Simulation summary

We ran DD-RSH-CAM on Cd on Sb's site in orthorhombic Sb2Se3 (Pnma) (on the 4c site with 6 Se neighbours at a mean 2.95 Å) and found that its distance from the Cd atom to its nearest neighbour, Se (charge +1) is 2.68 Å, its displacement of the Cd atom from the lattice site (charge +1) is 0.80 Å, its distance from the Cd atom to its nearest neighbour, Se (charge -1) is 2.68 Å and its displacement of the Cd atom from the lattice site (charge -1) is 0.61 Å.